Computed values

gas-phase reaction Al(CH3O)Cl2 → AlCl2 + CH3O; a collision-limit estimate on ωB97M-V//PBE0-D3(BJ) with Lindemann falloff (remark: not checked against measurements); log10 of an upper bound on the rate constant in s⁻¹ (300 °C, in 100 Pa of N2) -24.4
the gas-phase reaction cyclo[C(CCH)CHCHCHCHCH] → cyclo[C(CCH)CHCHCCHCH] + H; a collision-limit estimate on ωB97M-V//PBE0-D3(BJ) with Lindemann falloff (remark: not checked against measurements); log10 of an upper bound on the rate constant in s⁻¹ (300 °C, in 100 Pa of N2) -26.4
the gas-phase reaction SiCl3OCH(CH3)2 → SiCl3OC(CH3)2 + H; a collision-limit estimate on PBE0-D3(BJ) with Lindemann falloff (remark: not checked against measurements); log10 of an upper bound on the rate constant in s⁻¹ (300 °C, in 100 Pa of N2) -17.4
gas-phase reaction SiH3N(C(CH3)(NCH3))(CH3) → SiH3N(C(CH3)(N))(CH3) + CH3; a collision-limit estimate on CCSD(T)//PBE0-D3(BJ) with Lindemann falloff (remark: not checked against measurements); log10 of an upper bound on the rate constant in s⁻¹ (300 °C, in 100 Pa of N2) -10.7
gas-phase reaction Mo(PF3)6 → Mo(PF3)5 + PF3; a collision-limit estimate on ωB97M(2)//PBE0-D3(BJ) with Lindemann falloff (remark: not checked against measurements); log10 of an upper bound on the rate constant in s⁻¹ (300 °C, in 100 Pa of N2) 3.6
gas-phase reaction Pt(CH3)2(cod) → Pt(CH3)(cod) + CH3, cod: 1,5-cyclooctadiene; a collision-limit estimate on r2SCAN-D4//PBE0-D3(BJ) with Lindemann falloff (remark: not checked against measurements); log10 of an upper bound on the rate constant in s⁻¹ (300 °C, in 100 Pa of N2) -6.3
gas-phase reaction MoH2(EtCp)2 → MoH2(EtCp) + EtCp; a collision-limit estimate on ωB97M-V//PBE0-D3(BJ) with Lindemann falloff (remark: not checked against measurements; unsure, as CCSD(T) disagrees; a ground state's spin is unsure; the products need a change of spin); log10 of an upper bound on the rate constant in s⁻¹ (300 °C, in 100 Pa of N2) -20.4
gas-phase reaction CH3CHCHC(CH3)O → CH3CHCHCO + CH3; a collision-limit estimate on CCSD(T)//PBE0-D3(BJ) with Lindemann falloff (remark: not checked against measurements); log10 of an upper bound on the rate constant in s⁻¹ (300 °C, in 100 Pa of N2) -13.4
the gas-phase reaction Al(CH3CH(CH2)CH3)2(N(CH3)2) → Al(CH3CH(CH2)CH3)2 + N(CH3)2; a collision-limit estimate on PBE0-D3(BJ) with Lindemann falloff (remark: not checked against measurements); log10 of an upper bound on the rate constant in s⁻¹ (300 °C, in 100 Pa of N2) -14.3
gas-phase reaction Al(C2H5)F2 → Al(CH2)F2 + CH3; a collision-limit estimate on CCSD(T)//PBE0-D3(BJ) with Lindemann falloff (remark: not checked against measurements); log10 of an upper bound on the rate constant in s⁻¹ (300 °C, in 100 Pa of N2) -12.7
gas-phase reaction SiH3Br → SiH3 + Br; a collision-limit estimate on CCSD(T)//PBE0-D3(BJ) with Lindemann falloff (remark: not checked against measurements); log10 of an upper bound on the rate constant in s⁻¹ (300 °C, in 100 Pa of N2) -20.6
gas-phase reaction CH2C(OH)CHCO → CH2C(O)CHCO + H; a collision-limit estimate on PBE0-D3(BJ) with Lindemann falloff (remark: not checked against measurements); log10 of an upper bound on the rate constant in s⁻¹ (300 °C, in 100 Pa of N2) -12.8
gas-phase reaction Ti(N(CH3)2)2Cl2 → Ti(N(CH3)2)2Cl + Cl; a collision-limit estimate on ωB97M-V//PBE0-D3(BJ) with Lindemann falloff (remark: not checked against measurements); log10 of an upper bound on the rate constant in s⁻¹ (300 °C, in 100 Pa of N2) -21.7
the gas-phase reaction Ru(EtCp)(dmpd) → Ru(dmpd) + EtCp, dmpd: 2,4-dimethylpentadienyl; a collision-limit estimate on r2SCAN-D4//PBE0-D3(BJ) with Lindemann falloff (remark: not checked against measurements); log10 of an upper bound on the rate constant in s⁻¹ (300 °C, in 100 Pa of N2) -22.8
the gas-phase reaction CH3CHCO → CH3CH + CO; a collision-limit estimate on ωB97M-V//PBE0-D3(BJ) with Lindemann falloff (remark: not checked against measurements; the products need a change of spin); log10 of an upper bound on the rate constant in s⁻¹ (300 °C, in 100 Pa of N2) -11.2
the gas-phase reaction cyclo[CH(CH3)CH2CH2CH2CH2] → cyclo[C(CH3)CH2CH2CH2CH2] + H; a collision-limit estimate on ωB97M-V//PBE0-D3(BJ) with Lindemann falloff (remark: not checked against measurements); log10 of an upper bound on the rate constant in s⁻¹ (300 °C, in 100 Pa of N2) -18.2